HISS gives the Sc(Ga)-V(N) complex in GaN (net spin moment: 0 μB for charge +3, 1 μB for charge +2, metastable defect configuration for charge +3) (remark: the pair isn't bound at some charges; such values missed their lab check) an emission linewidth at 0 K for electron capture by the +3 charge state of 0.39 eV.
r²SCAN predicts that a near-interfacial (V_O + 2 F) defect in the a-Al2O3/bixbyite In2O3(001) heterostructure (at a depth of 5.2 Å in amorphous Al2O3 from interface 1) (remark: one site in one model; not checked against measurements) has a binding energy of 2 F relative to free atoms (positive = bound), in charge state 0 before and after of 12.41 eV.
HSE06 on r2SCAN geometries predicts that an O atom (bonded to 1 In and 3 Zn; 3.03 Å from the defect) at an O vacancy holding two H (charge 0; as two H on metals; the missing O was bonded to 1 In and 3 Zn; nearest metals Zn at 1.9 Å, Zn at 2.1 Å, Zn at 2.2 Å, In at 2.3 Å and Zn at 3.0 Å) in amorphous indium-zinc oxide (1:3 In:Zn) (remark: such values missed their lab check; a learned potential made the glass) has a ¹⁷O quadrupolar coupling constant C_Q of -1.65 MHz.
rev-vdW-DF2//r2SCAN+rVV10 predicts that the reaction 2 Bi (top layer) → Bi2(g) + a dimer vacancy (desorption of a group V dimer) at the two atoms of one dimer (bare Bi and bare Bi) on clean Ge(001)-(2×1) with its surface layer replaced by Bi (2.56 nm² slab cell) (remark: not checked against measurements; for the first to leave a perfect terrace; its electronic state is in doubt; no saddle was found) has an activation energy of 3.47 eV.
optB88-vdW//rev-vdW-DF2 gives the reaction CH3OH* → CH3O* + H* on Mo(111) (remark: not checked against measurements) a reaction energy for separately adsorbed reactants and products of -1.16 eV.
HSE06 (partly with r2SCAN force constants) + T-matrix and Boltzmann transport predicts that Cr(In) in ZnInGaO4 [R3m, no. 160] (ordered structure, neutral defect, 3 unpaired electrons, directionally averaged) (remark: the same calculation in r2SCAN missed its lab check; leaves out scattering by the defect's spin or reorientation; the real, disordered material conducts heat much less well) has a 300 K lattice thermal conductivity at a defect density of 1E17 cm-3 of 25.4 W m⁻¹ K⁻¹, a κ_lat(300 K) at a defect concentration of 1×10¹⁸ cm⁻³ of 25.4 W m⁻¹ K⁻¹, a lattice thermal conductivity κl (300 K, 1e19 defects/cm³) of 25.2 W m⁻¹ K⁻¹, a κph (T = 300 K, N_def = 1 × 10²⁰ cm⁻³) of 23.9 W m⁻¹ K⁻¹ and a lattice thermal conductivity κL (300 K, 1e21 defects/cm³) of 17.9 W m⁻¹ K⁻¹.
r2SCAN-D4/SMD//B3LYP-D4 gives silicon–carbon bond cleavage by HF under aqueous conditions for SiC or SiCO modeled as the cluster Si(OH)3-CH2SiH3 (4 more waters included explicitly, 1 mol dm⁻³ etchant, proceeds dissociatively) (remark: this method missed its lab check; the change with temperature is unreliable) a log₁₀(k_TST/s⁻¹) per bond (80 °C, [etchant] = 1 M) of -9.5.
CCSD(T)//ωB97X-D3(BJ) gives the gas-phase dissociative electron attachment e⁻ + SiMe3(nPr) → SiMe3 + nPr⁻ (remark: not checked against measurements) a thermodynamic threshold (T = 0 K) of 3.84 eV.
HSE06 + Boltzmann transport with a constant mean free path gives YNb6Sn6 [P6/mmm, no. 191] (relaxed using the r2SCAN functional) (remark: not checked against measurements) a [ρ(B) − ρ(0)]/ρ(0) (orbital, B ⊥ J, mean of three axes, Bλ = 100 T nm) of 4.6 %, a [ρ(B) − ρ(0)]/ρ(0) (orbital, B ⊥ J, mean of three axes, Bλ = 1000 T nm) of 54 %, an orbital contribution to the longitudinal magnetoresistance at Bλ = 100 T nm, averaged over x, y and z of 2.0 % and an orbital contribution to the longitudinal magnetoresistance at Bλ = 1000 T nm, averaged over x, y and z of 19 %.
LAK on r2SCAN geometries gives an O atom (neighbours In at 2.15 Å (which has 5 O), In at 2.18 Å (5 O), In at 2.21 Å (6 O), In at 2.22 Å (5 O); 2.6 Å from the defect) at an O vacancy (charge +1; the missing O was bonded to 3 In and 1 Zn; nearest metals In at 2.0 Å, Zn at 2.1 Å, In at 2.3 Å, In at 2.3 Å and In at 3.7 Å) in amorphous oxide with a metal composition of In:Ga:Zn = 2:1:1 (remark: a learned potential made the glass; it may ionize in a larger cell; this form is never the stable one in HSE06) a s-orbital spin population in the atom's PAW sphere of 0.008 electrons and a np↑ − np↓ within the atomic PAW sphere of 0.031 electrons.
a mean-field microkinetic model on r2SCAN+rVV10//rev-vdW-DF2 (worse than guessing on published processes) predicts that thermal atomic layer deposition of RuAl from sequential pulses of Ru3(CO)12 and AlH3(N(CH3)3) on the Al-terminated RuAl(100) surface (doses: 10 Pa for 2 s then 100 Pa for 10 s, with 5 s purges) (remark: this model missed its lab check; growth from the precursor alone may be false; the model has no sink for the precursor's carbon, so any that stays limits growth; some by-products' volatility is assumed; the cycles deposit an excess of the co-reactant's metal, with solid Al2O3 favoured; the co-reactant alone keeps depositing its own metal) has a net growth per cycle of aluminum at a deposition temperature of 300 °C of 20 atoms/nm², a net growth per cycle of ruthenium at a deposition temperature of 300 °C of 0.00 atoms/nm², a net growth per cycle of aluminum at a deposition temperature of 400 °C of 1500 atoms/nm² and a net growth per cycle of ruthenium at a deposition temperature of 400 °C of 0.00 atoms/nm².
r2SCAN-D4//ωB97X-D3(BJ) predicts that fragmentation of the vapor-phase pyridine complex AlH3(C5H5N) on electron capture into H⁻ and AlH2(C5H5N) (py: pyridine) (remark: not checked against measurements) has a thermodynamic threshold (T = 0 K) of 2.50 eV.